MgMnRhPt, (110) film, about 9 Å thick, with Zn for the outermost Mg by PBEsol+DMFT -> calculated band-gap energy 0.00 eV
Mg2CuInS4 (magnesium copper indium sulfide) in I-42m by HSEsol -> calculated band-gap energy 2.38 eV
Li2RaGeTe3Se in Cm by HSE06 -> calculated band-gap energy 1.31 eV
ordered CdSe0.5Te0.5(110) surface in I-42d, slab thickness = 6.7 Å by HSEsol -> calculated band-gap energy 2.18 eV